DFT results

vanadium-doped R3m InGaZnO₄ with a dopant concentration of 1.4×10²¹ cm⁻³ (11.1% of the indium sites), crystal with Ga and Zn in separate layers, periodic array of neutral dopants, at the undoped r2SCAN lattice, site symmetry m, no spin-orbit coupling by r2SCAN (remark: not checked against measurements; another form is close in energy, and other methods may prefer it; the relaxation didn't fully converge) => calculated mean energy of the majority-spin V d level in the gap (above the valence band edge) 1.54 eV, calculated bottom of the majority-spin V d level in the gap (above the valence band edge) 1.47 eV, calculated top of the majority-spin V d level in the gap (above the valence band edge) 1.61 eV, filling of the majority-spin V d level in the gap 100 %, share on V of the majority-spin V d level in the gap 86 %